Calculated properties

a Ge vacancy near the interface of SiO2 on Si0.75Ge0.25(110) strained to Si, 2.6 Å into the Si0.75Ge0.25 from interface 2, at a site bonded to 4 Si by r²SCAN (remark: one site in one model; includes a wider rearrangement of the stack; the defect moves or rebonds away from this site; not converged with the cell's size; the same calculation in HSE06 missed its lab check) → Fermi level position above the Si0.75Ge0.25 VBM where the stable charge state changes between 0 and -1 0.29 eV
H interstitial near the interface between HfO2/SiO2 and Si0.75Ge0.25(001) strained to Si, 0.3 Å into the amorphous SiO2 from interface 4, the lower (001) face of Si0.75Ge0.25 against SiO2, bonded to 1 O at charge +1, bonded to 1 Si at charge -1 by TASK (remark: one site in one model; one charge is only metastable; not converged with the cell's size; its depth differs with its charge; the same calculation in HSE06 missed its lab check) → Fermi level position above the Si0.75Ge0.25 VBM where the stable charge state changes between +1 and -1 -0.24 eV